Calculated properties

Crystal, System, Method, Remark, Result
"benzene adsorbed on dried amorphous SiO2, with strained, exposed Si and 1.4 free OH per nm²", "coverage 0.69 per nm², intact", rev-vdW-DF2//r2SCAN+rVV10, "the same calculation in r2SCAN+rVV10 missed its lab check; one small patch, and a learned potential made the glass; the surface is metastable, as it has a lower form", "E_slab+ads − E_slab − E_ads,free -0.61 eV"
CH3OH on Ru(0001) at an initial Cp coverage of 1.9 nm⁻², surface cell area 1.59 nm², r2SCAN+rVV10//rev-vdW-DF2, the same calculation in rev-vdW-DF2 missed its lab check on clean surfaces, chemisorption or physisorption energy (negative if bound) -0.76 eV